β-Ta2N (10-10) on an orthorhombic ZnSiN2 (010) substrate / r²SCAN+rVV10 / minimum interfacial distance: 1.98 Å / interface dipole Δ: -0.519 eV
fcc Ag (111) on an orthorhombic Si2CN4 (100) substrate / r²SCAN+rVV10 / minimum interfacial distance: 2.30 Å / interface dipole Δ: -0.773 eV
cubic SrS (100) on a cubic BaZrO3 (100) substrate, lattice match 2 / r²SCAN+rVV10 / work per unit area to separate the interface into two free surfaces: 0.656 J/m2 / minimum interfacial distance: 2.66 Å / interface dipole Δ: -0.0716 eV
Hf3P (Cmcm, #63), (113) slab / r²SCAN / γ_surf: 2.1 J/m2
fcc Au (111) on a hexagonal PbI2 (0001) [4H polytype] substrate / r²SCAN+rVV10 / minimum interfacial distance: 3.13 Å / interface dipole Δ: 0.849 eV
cubic ZrOS (110)/rhombohedral SrCN2 (01-12) heterostructure / r²SCAN+rVV10 with HSE06 band edges / valence-band edge of the film above that of the substrate: 0.246 eV / conduction-band edge of the film above that of the substrate: -0.680 eV
P-3m1 SnS2(0001) on Imma Zn2SnO4(101) [spinel (111)] / r²SCAN+rVV10 / work per unit area to separate the interface into two free surfaces: 0.598 J/m2 / minimum interfacial distance: 2.21 Å / interface dipole Δ: -0.0122 eV
CsRb2YNb2O8 (P-3m1, #164) / r²SCAN / modulus of rigidity: 27 GPa / Young's modulus: 68 GPa
orthorhombic CoB (110) on an orthorhombic Zn2SnO4 (001) [spinel (100)] substrate, lattice match 3 / r²SCAN+rVV10 (remark: this method failed a lab check: work of separation) / work per unit area to separate the interface into two free surfaces: 2.11 J/m2
trigonal TiSe2 (0001) on a tetragonal TiSb2 (112) substrate / r²SCAN+rVV10 / work per unit area to separate the interface into two free surfaces: 0.566 J/m2 / minimum interfacial distance: 2.66 Å / work function of the film minus that of the substrate: 1.03 eV
ZnSe/HgxZn1−xSe (x = 0.0625), coherently strained to (001)-oriented GaAs / HSE06 + SOC / conduction-band edge of the second layer above that of the first layer: -0.170 eV / valence-band edge of the first layer above that of the second layer: -0.0750 eV / calculated band gap Eg of the first layer: 2.32 eV / calculated band gap Eg of the second layer: 2.07 eV
perovskite YScO3 (100) on a cubic GaP (110) substrate / r²SCAN+rVV10 / work per unit area to separate the interface into two free surfaces: 1.39 J/m2 / minimum interfacial distance: 1.93 Å / interface dipole Δ: -1.34 eV
bcc Mo (111) on a cubic ZnS (111)A substrate, lattice match 2 / r²SCAN+rVV10 / minimum interfacial distance: 2.38 Å / interface dipole Δ: 0.516 eV
TiNi3PtAl (I4/mmm, #139) / r²SCAN / modulus of rigidity: 105 GPa / Young's modulus: 270 GPa
Fe2Co6H (Fm-3m) / r²SCAN / bulk modulus B0: 195 GPa
fcc Pd (110) deposited on cubic CaS (100), lattice match 2 / r²SCAN+rVV10 with HSE06 band edges (remark: this method failed a lab check: a barrier's change between two metals on one substrate) / electron injection barrier: 1.44 eV / hole injection barrier: 1.95 eV
VW3C4 (P6_3/mmc, #194) / r²SCAN (remark: the magnetic order is undecided) / net magnetization: 0.1 Bohr magnetons per atom
Mg2ZrIr2 (P4_12_12, #92) / r²SCAN / formation enthalpy: -0.4 eV per atom
monolayer PtSe2 on Pt(100) / r²SCAN+rVV10 / rigid work of separation: 1.77 J/m2 / monolayer–substrate separation: 2.20 Å / contact work function: 5.80 eV / vacuum level shift on adding the 2D layer: -0.710 eV
tetragonal SnO2 (101) on a hexagonal MoSe2 (0001) substrate / r²SCAN+rVV10 / work per unit area to separate the interface into two free surfaces: 0.492 J/m2 / minimum interfacial distance: 2.88 Å / interface dipole Δ: 0.773 eV
Hf6IrSb2 (P-62m), (11-20) surface / r²SCAN / γ_surf: 1.7 J/m2
hexagonal CdS (0001)A/monoclinic Bi2Se3O10 (100) heterostructure / r²SCAN+rVV10 with HSE06 band edges / valence-band edge of the film above that of the substrate: 1.33 eV / conduction-band edge of the film above that of the substrate: -1.17 eV
cubic Nb3Pt (100) deposited on orthorhombic MgSiN2 (010) / r²SCAN+rVV10 with HSE06 band edges (remark: this method failed a lab check: a barrier's change between two metals on one substrate) / electron injection barrier: 2.58 eV / hole injection barrier: 3.00 eV
Fm-3m SrO(100) on R-3c Ga2O3(01-12) / r²SCAN+rVV10 with HSE06 band edges / valence-band edge of the film above that of the substrate: 0.304 eV / conduction-band edge of the film above that of the substrate: 0.444 eV
LuB3 (Cmmm, #65) / r²SCAN / volumetric mass density: 8.69 g/cc / E_coh: 6.12 eV per atom / density of states at the Fermi level: 0.195 per eV per atom
cubic SrF2 (110) on a cubic ZrOS (110) substrate / r²SCAN+rVV10 / work per unit area to separate the interface into two free surfaces: 1.41 J/m2 / minimum interfacial distance: 2.19 Å / interface dipole Δ: -2.30 eV
cubic NaCl (110) on an orthorhombic Ba2ZnAs2 (010) substrate / r²SCAN+rVV10 / work per unit area to separate the interface into two free surfaces: 0.485 J/m2 / minimum interfacial distance: 2.83 Å / interface dipole Δ: 0.321 eV
trigonal Ti3O (0001) deposited on cubic Si (111) / r²SCAN+rVV10 with HSE06 band edges (remark: this method failed a lab check: a barrier's change between two metals on one substrate) / electron injection barrier: 0.337 eV / hole injection barrier: 0.779 eV
R-3m RbLuS2(10-14) on P4mm BaTiO3(210) / r²SCAN+rVV10 with HSE06 band edges / valence-band edge of the film above that of the substrate: 1.09 eV / conduction-band edge of the film above that of the substrate: 1.04 eV
P63/mmc BN(0001) on F-43m SiGe(110), fit 2 / r²SCAN+rVV10 with HSE06 band edges / valence-band edge of the film above that of the substrate: -2.24 eV / conduction-band edge of the film above that of the substrate: 2.26 eV
Ti5Ge3/InGaAs2 (001) / r²SCAN with HSE06 band edges (remark: this method failed a lab check: a barrier's change between two contacts on one III–V crystal; this method failed a lab check: a barrier's change between two nitrides or other such compounds on Si or Ge) / electron injection barrier: 0.0688 eV / hole injection barrier: 0.450 eV
Al2O3 (01−12) (corundum structure) with a Re (0001) overlayer / r²SCAN+rVV10 / equilibrium interfacial distance d0: 2.18 Å